AgAl2CuS4(100) surface (space group I-42m, no. 121), 8.0 Å thick film | HSE06 (remark: doubtful: it includes the strain energy of another functional's geometry) | surface energy σ 1.2 J m-2
Hf2CuIn (space group I4/mmm), (100) surface, 6.6 Å film | PBEsol | surface energy σ 1.9 J m-2
Cu3NiPt2(110) surface (space group C2/m, no. 12), 10.1 Å thick film | PBEsol | surface energy σ 2.4 J m-2
Br2Cs2I4Nb(110) surface (space group C2/m, no. 12), 6.8 Å thick film | PBEsol | surface energy σ 0.1 J m-2
CoCu2(001) surface (space group P2/m, no. 10), 12.3 Å thick film | HSEsol (remark: doubtful: it includes the strain energy of another functional's geometry) | surface energy σ 1.9 J m-2
MoPt2(001) surface (space group Immm, no. 71), 16.5 Å thick film | LDA | surface energy σ 3.1 J m-2
As2BaIr(001) surface (space group Cmcm, no. 63), 4.5 Å thick film | PET-OMAD-S (machine-learned potential) | surface energy σ 0.6 J m-2
K2O4OsRb(100) surface (space group I-4m2, no. 119), 9.5 Å thick film | MACE-MPA-0+D3(BJ) (machine-learned potential) | surface energy σ 0.8 J m-2
MoNi8(100) surface (space group I4/mmm, no. 139), 14.9 Å thick film | AM05 (remark: doubtful: it includes the strain energy of another functional's geometry) | surface energy σ 3.0 J m-2
Ca3Mg4(0001) surface (space group P63/m, no. 176), 13.6 Å thick film | PET-OMat-S (machine-learned potential) | surface energy σ 0.5 J m-2
MnRu2As (space group Fm-3m), (110) surface, 6.3 Å film | LDA (remark: doubtful: it includes the strain energy of another functional's geometry) | surface energy σ 1.8 J m-2
CoW(10-10) surface (space group P63/mmc, no. 194), 4.1 Å thick film | EAM (force field) | surface energy σ 2.3 J m-2
Ag2BaGa2Mg2(10-11) surface (space group R-3m, no. 166), 11.6 Å thick film | optPBE-vdW (remark: doubtful: it includes the strain energy of another functional's geometry) | surface energy σ 0.9 J m-2
Co2Ni6Pd(001) surface (space group C2/m, no. 12), 7.1 Å thick film | HSE06 (remark: doubtful: it includes the strain energy of another functional's geometry) | surface energy σ 2.1 J m-2
Ca4Mg(001) surface (space group P-421c, no. 114), 7.7 Å thick film | r2SCAN | surface energy σ 0.6 J m-2
Sn5SSe4 (space group I4/mmm), (100) surface, 8.4 Å film | TM (remark: doubtful: it includes the strain energy of another functional's geometry) | surface energy σ 0.3 J m-2
InNTi2 MAX phase(11-20) surface, 6.1 Å thick film | r2SCAN+SOC (remark: doubtful: it includes the strain energy of another functional's geometry) | surface energy σ 1.9 J m-2
CuLaPdSn2(010) surface (space group P21/m, no. 11), 8.9 Å thick film | PBEsol | surface energy σ 1.1 J m-2
strontium phosphide(10-10) surface (space group P-3m1, no. 164), 17.6 Å thick film | r2SCAN | surface energy σ 1.2 J m-2
Al2GaRhSc3Sn2(010) surface (space group Amm2, no. 38), 12.0 Å thick film | PET-OMat-S (machine-learned potential) | surface energy σ 1.0 J m-2
BaBiIn3(100) surface (space group I4mm, no. 107), 4.9 Å thick film | HSE06 (remark: doubtful: it includes the strain energy of another functional's geometry) | surface energy σ 0.4 J m-2
K3S4W(001) surface (space group I-43m, no. 217), 7.6 Å thick film | MACE-MPA-0 (machine-learned potential) | surface energy σ 0.2 J m-2
AlPt5(100) surface (space group C2/m, no. 12), 17.2 Å thick film | r2SCAN | surface energy σ 1.7 J m-2
Bi3S6Sb(100) surface (space group Cmc21, no. 36), 10.9 Å thick film | N12 (remark: doubtful: it includes the strain energy of another functional's geometry) | surface energy σ 0.0 J m-2